{"compound": "amorphous InGaZnO4 (cooled at 270 K/ps)", "system": "O atom (bonded to 2 Ga and 1 Zn; 3.98 Å from the defect) at an O vacancy holding two H (charge +2; as one H on metal and a hydroxyl; the missing O was bonded to 2 In, 1 Ga and 1 Zn; nearest metals Ga at 1.7 Å, Zn at 2.2 Å, In at 2.3 Å, In at 2.3 Å and In at 3.7 Å)", "method": "LAK on r2SCAN geometries", "remark": "such values missed their lab check; a learned potential made the glass", "electric quadrupole coupling constant C_Q of the O-17 nucleus [MHz]": 5.40}